According to optB86b-vdW, a sheet of 4H-SnS2 (1-layer) has a valence band maximum below the vacuum level of 6.88 eV. When SnS2 (P-3m1) is measured, the ionisation energy is 6.44 eV (single crystal, 300 K, slight surface contamination, possible band bending, XPS).